Calculated properties

crystal; symmetry; method; result
CoSc7Cl12; R-3; r²SCAN; elastic constant (C15) -0.5 GPa
CsKTl2Cl8; I-4; r2SCAN+rVV10; volume 32.4 Å³/atom
Sr2CaIn2Bi4; C2/m; r2SCAN+rVV10; "shear modulus 10.5 GPa; Young's modulus 27.9 GPa; Poisson ratio 0.33; density 7.19 g/cm³; hydrostatic bulk modulus 22.8 GPa; universal anisotropy index 5.0"
V4GaAl4; I4/mmm; r²SCAN; mean interband ε2 from 800 to 2500 nm 25